{"formula": "BiMnO(PO4)", "sg": "P21/c, no. 14", "case": "(10-1) face, terminated by O over O, O and BiMn, from the bulk band edges", "xc": "HSE", "electron affinity χ [eV]": 2.03}
{"formula": "Y2Hf2O5Se2", "sg": "I4/mmm, no. 139", "case": "hafnium-on-yttrium antisite (Hf(Y))", "xc": "r2SCAN with HSE06 band edges", "remark": "further charges may be stable", "ZPL position for hole capture by a center of charge 0 [eV]": 2.49, "relaxation energy for hole capture in charge state 0 [eV]": 0.55, "average phonon energy for hole capture in charge state 0 [meV]": 50, "lower limit of the Huang-Rhys parameter for hole capture at q = 0": 11.0, "classical hole capture barrier from the configuration coordinate diagram (initial charge 0) [eV]": 1.71, "luminescence band maximum for radiative capture of a hole by the defect with charge 0 [eV]": 1.94}
{"formula": "Ag2HgSiS4", "sg": "Pmn21, no. 31", "case": "sulfur vacancy defect (Vac(S)), Wyckoff position 2a (0, 0.39, 0.87)", "xc": "DD-RSH-CAM", "remark": "further charges may be stable", "(2+/0) charge transition level above the VBM [eV]": 0.94, "(2+/0) charge transition level below the CBM [eV]": 1.14}
{"formula": "(010)-oriented CuSb2F12 surface", "sg": "P-1, no. 2", "case": "terminated by 2 F (out of 6 F) over Sb, 4 F (out of 6 F) and Cu", "xc": "r2SCAN+rVV10", "γ_surf [J/m^2]": 0.29}
{"formula": "(100)-oriented Sr3SiO5 surface", "sg": "I4/mcm, no. 140", "case": "terminated by Sr over 2 O", "xc": "r²SCAN", "Δz of surface Sr (positive away from the slab center) [angstrom]": -0.21}
{"formula": "LaAgTiO4", "sg": "P4/nmm, no. 129", "case": "neutral silver vacancy defect (Vac(Ag)), Ag-rich regime", "xc": "r²SCAN", "E_f (unrelaxed) [eV]": 1.38}
{"formula": "chalcopyrite BeGeAs2", "case": "nickel atom occupying a germanium lattice site (Ni(Ge))", "xc": "r2SCAN with HSE06 band edges", "(0/-) charge transition level above the VBM [eV]": 0.29, "(0/-) charge transition level below the CBM [eV]": 1.01, "(-/2-) charge transition level above the VBM [eV]": 0.94, "(-/2-) charge transition level below the CBM [eV]": 0.35}
{"formula": "Cd3TeS2", "sg": "Fdd2, no. 43", "case": "cobalt atom occupying a cadmium lattice site (Co(Cd)), Wyckoff position 16b at (0.02, 0.08, 0.51)", "xc": "r2SCAN+rVV10 with HSE06 band edges", "remark": "further charges may be stable", "number of unpaired electrons (q = 0)": 3}
{"formula": "CaGe2O5", "sg": "Pbam", "case": "(201) surface, ending in O over O and CaGe2O2, from the bulk band edges", "xc": "r²SCAN", "electron affinity χ [eV]": 3.27}
{"formula": "AgCuS", "sg": "Pnma", "case": "Sm on Ag's site, in the growth that favours it most", "xc": "r2SCAN with HSE06 band edges", "remark": "further charges may be stable", "energy of defect formation with the Fermi level at the gap centre [eV]": 3.15}
{"formula": "OsGa3", "sg": "P42/mnm", "case": "Ge on Ga's site, site 8j at 0.35 0.35 0.27", "xc": "r2SCAN with HSE06 band edges", "(+/0) charge transition level above the VBM [eV]": 1.14, "(+/0) charge transition level below the CBM [eV]": 0.01}
{"formula": "(211)-oriented GdNi4P2 surface", "sg": "P42/mnm, no. 136", "case": "terminated by Ni over NiP", "xc": "r²SCAN", "azimuthally averaged tensile surface stress [N/m]": 1.5}